First-principles data

compound & case & method & remark & result \\
\hline
the reaction SiH(CH3)3* → Si(CH3)3* + H* on Mo(110) & - & harmonic transition-state theory on RPBE//rev-vdW-DF2 & the path may rise further; it probably has a faster way to split; only an estimate, as no saddle converged; the reactant is unbound in this method, so this means little & log10(k_f/s⁻¹) at 200 °C 8.2; log10(k_f/s⁻¹) at 300 °C 8.7; log10(k_f/s⁻¹) at 400 °C 9.1 \\
reaction Rh(acac)2* → Rh(acac)* + acac* on Si-terminated MnP-type RhSi(011) (axes b < a < c) & acac: acetylacetonate & harmonic transition-state theory on rev-vdW-DF2 & this method missed its lab check on barriers & log10(k_f/s⁻¹) at 200 °C 7.6; log10(k_f/s⁻¹) at 300 °C 8.4; log10(k_f/s⁻¹) at 400 °C 9.0; lg(k_rev/s⁻¹) at 300 °C, site-normalised, unit coverages 3.9 \\
the reaction RuHOF3* + H* → RuOF3* + H2* on Ru(0001) & - & harmonic transition-state theory on rev-vdW-DF2 & this method missed its lab check on barriers; further bonds break past the saddle & log10 of the forward reaction rate per site in s⁻¹ at unit coverages and 200 °C 5.3; log10 of the forward reaction rate per site in s⁻¹ at unit coverages and 300 °C 6.9; log10 of the forward reaction rate per site in s⁻¹ at unit coverages and 400 °C 8.1; lg(k_rev/s⁻¹) at 300 °C, site-normalised, unit coverages 8.6 \\
the reaction CH3CH2CH2* → CH3CH2CH* + H* on Co(0001) & - & harmonic transition-state theory on rev-vdW-DF2 & this method missed its lab check on barriers & log10(k_f/s⁻¹) at 200 °C 9.3; log10(k_f/s⁻¹) at 300 °C 10.0; log10(k_f/s⁻¹) at 400 °C 10.6; lg(k_rev/s⁻¹) at 300 °C, site-normalised, unit coverages 7.6 \\
CCHCHCHC* → CHCHC* + CHC* on Al-terminated Al3Ta(110) & - & harmonic transition-state theory on rev-vdW-DF2 & this method missed its lab check on barriers & log10(k_f/s⁻¹) at 200 °C -2.3; log10(k_f/s⁻¹) at 300 °C 0.4; log10(k_f/s⁻¹) at 400 °C 2.3; lg(k_rev/s⁻¹) at 300 °C, site-normalised, unit coverages 3.6 \\
dissociation step C2_ads → 2 C_ads on Rh(111) & - & harmonic transition-state theory on RPBE//rev-vdW-DF2 & - & log10(k_f/s⁻¹) at 200 °C 2.0; log10(k_f/s⁻¹) at 300 °C 3.9; log10(k_f/s⁻¹) at 400 °C 5.2; lg(k_rev/s⁻¹) at 300 °C, site-normalised, unit coverages -1.5 \\
the reaction cyclo[CCHCHCHCH]* → CHCHCHCHC* on Si-terminated tetragonal MoSi2(112) & - & harmonic transition-state theory on r²SCAN+rVV10//rev-vdW-DF2 & the same calculation in rev-vdW-DF2 missed its lab check on barriers; the barrier may be too low, as DFT didn't follow the whole path & log10(k_f/s⁻¹) at 200 °C 5.2; log10(k_f/s⁻¹) at 300 °C 6.6; log10(k_f/s⁻¹) at 400 °C 7.5 \\
the reaction CH2CH* + O* → C2H2* + OH* on W(110) & - & harmonic transition-state theory on RPBE//rev-vdW-DF2 & a lower path, on which other bonds change too, may exist & log10 of the forward reaction rate per site in s⁻¹ at unit coverages and 200 °C -0.9; log10 of the forward reaction rate per site in s⁻¹ at unit coverages and 300 °C 1.6; log10 of the forward reaction rate per site in s⁻¹ at unit coverages and 400 °C 3.3; lg(k_rev/s⁻¹) at 300 °C, site-normalised, unit coverages 1.6 \\
elementary step *Al(acac)(CH3) → *Al(CH3) + *acac on CoAl(110) (Al/Co-terminated) & acac: acetylacetonate & harmonic transition-state theory on r²SCAN+rVV10//rev-vdW-DF2 & the same calculation in rev-vdW-DF2 missed its lab check on barriers; the program warned about an electronic state; the saddle has no imaginary mode on a rigid slab; DFT didn't follow the whole path; the slab's lower magnetic state isn't used & log10(k_f/s⁻¹) at 200 °C 4.6; log10(k_f/s⁻¹) at 300 °C 6.2; log10(k_f/s⁻¹) at 400 °C 7.3 \\
reaction Ir(MeCp)(cod)* + O* → Ir(cyclo[C(CH2)CHCHCHCH])(cod)* + OH* on Ir(111) & cod: 1,5-cyclooctadiene & harmonic transition-state theory on RPBE//rev-vdW-DF2 & - & log10 of the forward reaction rate per site in s⁻¹ at unit coverages and 200 °C -1.7; log10 of the forward reaction rate per site in s⁻¹ at unit coverages and 300 °C 0.8; log10 of the forward reaction rate per site in s⁻¹ at unit coverages and 400 °C 2.5; lg(k_rev/s⁻¹) at 300 °C, site-normalised, unit coverages -8.2 \\
CH3CH(ads) → CH3C(ads) + H(ads) on NiSi(111) with mixed Ni/Si termination & - & harmonic transition-state theory on optB88-vdW//rev-vdW-DF2 & the same calculation in rev-vdW-DF2 missed its lab check on barriers & log10(k_f/s⁻¹) at 200 °C 2.6; log10(k_f/s⁻¹) at 300 °C 4.5; log10(k_f/s⁻¹) at 400 °C 5.9; lg(k_rev/s⁻¹) at 300 °C, site-normalised, unit coverages 3.8 \\
decomposition of surface-bound CH3N(CH2)CH3 to surface-bound CH3N(CH2)CH2 and hydrogen adatom on Ni(111) & - & harmonic transition-state theory on r²SCAN+rVV10//rev-vdW-DF2 & the same calculation in rev-vdW-DF2 missed its lab check on barriers & log10(k_f/s⁻¹) at 200 °C 5.6; log10(k_f/s⁻¹) at 300 °C 6.8; log10(k_f/s⁻¹) at 400 °C 7.7; lg(k_rev/s⁻¹) at 300 °C, site-normalised, unit coverages 6.3 \\
SiH2N(C(CH3)(NCH3))(CH3)* → Me-amd* + SiH2* on Si-terminated IrSi(011) (b < a < c) & Me-amd: N,N'-dimethylacetamidinate & harmonic transition-state theory on rev-vdW-DF2 & this method missed its lab check on barriers & log10(k_f/s⁻¹) at 200 °C 7.3; log10(k_f/s⁻¹) at 300 °C 8.2; log10(k_f/s⁻¹) at 400 °C 8.9; lg(k_rev/s⁻¹) at 300 °C, site-normalised, unit coverages 7.1 \\
reaction SiH3N(CH3)2* → SiH2N(CH3)2* + H* on Co/Si-terminated CoSi(100) precovered with 1.3 iPr-amd per nm² & 1.56 nm² cell, iPr-amd: N,N'-diisopropylacetamidinate & harmonic transition-state theory on rev-vdW-DF2 & this method missed its lab check on clean surfaces' barriers; it may split as it lands; may be too fast, as any rise to the separated fragments isn't counted & log10(k_f/s⁻¹) at 200 °C 12.8; log10(k_f/s⁻¹) at 300 °C 12.9; log10(k_f/s⁻¹) at 400 °C 12.9 \\
the reaction CH3CHCH2* → CH3CHCH* + H* on Mo/N-terminated β-Mo2N(001) & - & harmonic transition-state theory on r²SCAN+rVV10//rev-vdW-DF2 & the same calculation in rev-vdW-DF2 missed its lab check on barriers & log10(k_f/s⁻¹) at 200 °C 8.5; log10(k_f/s⁻¹) at 300 °C 9.3; log10(k_f/s⁻¹) at 400 °C 9.9; lg(k_rev/s⁻¹) at 300 °C, site-normalised, unit coverages 7.1; reactive sticking coefficient at 300 °C (log10) 0.0 \\
the reaction CHNH2* → CNH2* + H* on Al-terminated γ-TiAl(110) & - & harmonic transition-state theory on rev-vdW-DF2 & this method missed its lab check on barriers & log10(k_f/s⁻¹) at 200 °C 11.2; log10(k_f/s⁻¹) at 300 °C 11.6; log10(k_f/s⁻¹) at 400 °C 11.9; lg(k_rev/s⁻¹) at 300 °C, site-normalised, unit coverages 5.1 \\